A Ta$_\text{i}$ center in diamond cubic silicon [Fd$\bar{3}$m] (charge +1, spin 1, about C3v symmetry, nucleus: Ta with 10 Si at 2.44 to 2.81 Å, part of the defect and with the most spin) was studied in DD-PBE0 on HSE06 geometries (remark: the ground state is unsure; sensitive to the k-mesh), where its spin-up minus spin-down electron count in the atom's Voronoi cell equals 0.600 electrons.
Within r²SCAN on HSE06 geometries, a Cu$_\text{Si}$ center in 4H-silicon carbide [P6$_3$mc] (4H polytype, charge -1, spin 1, on the hexagonal site of Si, about C3v symmetry, nucleus: C with 4 Si at 1.88 to 1.90 Å, 4.76 Å from the atom with the most spin, mean of 6 alike) (remark: not fully relaxed) is found to have a spin-up minus spin-down electron count in the atom's Voronoi cell of 0.036 electrons.
Within PBEsol on HSE06 geometries, the V$_\text{O}$–V$_\text{O}$ complex in alpha-quartz silicon dioxide [P3$_2$21] (charge +1, spin 1/2, about C1 symmetry, nucleus: Si with 2 O at 1.64 Å and 1 Si at 2.41 Å, with the most spin) (remark: this charge is never the stable one) is found to have a spin-up minus spin-down electron count in the atom's Voronoi cell of 0.627 electrons.
The V$_\text{As}$–H$_\text{i}$ complex in zincblende gallium(III) arsenide (charge +1, spin 1/2, about Cs symmetry, nucleus: Ga with 4 As at 2.45 to 2.46 Å, 4.08 Å from the atom with the most spin) was studied in PBEsol on HSE06 geometries (remark: this charge is never the stable one), where its spin-up minus spin-down electron count in the atom's Voronoi cell equals 0.024 electrons.
A V$_\text{P}$ center in cubic indium(III) phosphide [F$\bar{4}$3m] (charge 0, spin 1/2, about D2d symmetry, nucleus: In with 3 P at 2.57 to 2.65 Å, with the most spin, mean of 4 alike) was studied in DD-PBE0 on HSE06 geometries (remark: this charge is never the stable one; a mean over unlike nuclei or directions), where its spin-up minus spin-down electron count in the atom's Voronoi cell equals 0.119 electrons.
Within DD-PBE0 on HSE06 geometries, P on Si's site in HfSiO4 [I41/amd] (charge 0, spin 1/2, about C2 symmetry, nucleus: P with 4 O at 1.60 to 1.68 Å, part of the defect and with the most spin) (remark: this charge is never the stable one) is found to have a spin-up minus spin-down electron count in the atom's Voronoi cell of 0.481 electrons.
The C$_\text{O}$–F$_\text{O}$ complex in monoclinic hafnia (charge 0, spin 1/2, on the O site with 4 Hf at a mean 2.20 Å and the O site with 3 Hf at a mean 2.08 Å, about C1 symmetry, nucleus: O with 4 Hf at 2.13 to 2.27 Å, 2.75 Å from the atom with the most spin) was studied in r²SCAN on HSE06 geometries (remark: this charge is never the stable one), where its spin-up minus spin-down electron count in the atom's Voronoi cell equals 0.039 electrons.
Within r²SCAN on HSE06 geometries, a N$_\text{i}$ center in corundum (aluminum oxide) (charge 0, spin 1/2, about C1 symmetry, nucleus: O with 4 Al at 1.83 to 2.08 Å, 2.35 Å from the atom with the most spin) is found to have a spin-up minus spin-down electron count in the atom's Voronoi cell of 0.033 electrons.
Within PBEsol on HSE06 geometries, Zn on Si's site in beta-Si3N4 [P63/m] (charge 0, spin 1, about Cs symmetry, nucleus: Si with 4 N at 1.72 to 1.75 Å, 1.75 Å from the atom with the most spin, mean of 2 alike) is found to have a spin-up minus spin-down electron count in the atom's Voronoi cell of 0.005 electrons.
Within DD-PBE0 on HSE06 geometries, a vacancy of Ge next to a vacancy of Si in zinc-blende SiGe [F-43m] (an ordered alloy, charge -2, spin 1, about Cs symmetry, nucleus: Si with 4 Ge at 2.40 to 2.44 Å, 4.33 Å from the atom with the most spin, mean of 4 alike) is found to have a spin-up minus spin-down electron count in the atom's Voronoi cell of 0.058 electrons.
Within PBEsol on HSE06 geometries, a F$_\text{O}$ center in monoclinic zirconium dioxide (charge 0, spin 1/2, on the O site with 3 Zr at a mean 2.09 Å, about C1 symmetry, nucleus: Zr with 7 O at 2.08 to 2.27 Å, 3.25 Å from the atom with the most spin) is found to have a spin-up minus spin-down electron count in the atom's Voronoi cell of 0.137 electrons.
Within r²SCAN on HSE06 geometries, F on O's site next to Li on Zn's site in InGaZnO4 [P2/m] (Ga and Zn ordered in rows, charge +2, spin 1, on the O site with 3 In and 1 Zn at a mean 2.12 Å, about C1 symmetry, nucleus: F with 1 Li at 2.04 Å and 3 In at 2.29 to 2.33 Å, part of the defect, 2.79 Å from the atom with the most spin) is found to have a spin-up minus spin-down electron count in the atom's Voronoi cell of 0.006 electrons.